Simulation summary

Within r2SCAN+rVV10, a surface Si atom (bonded to 4 Ni and Si, and to C of the adsorbate; 0.1 Å above the adsorbate-free surface's top heavy atom) beside reacted acetic acid (split into C2H3O (on Ni and Si) and OH (on Si)) on clean (010)-oriented NiSi surface (Pnma convention, b shorter than a and c) (coverage 0.89 per nm²) (remark: the thin slab distorts; the surface is metastable, as it has a lower form; other products may be lower) is found to have a shortest Si-Ni bond distance of 2.24 Å, a Si-Ni bond length (max) of 2.50 Å, a d(Si–Si) of 2.58 Å and a d(Si–C_ads) of 1.86 Å.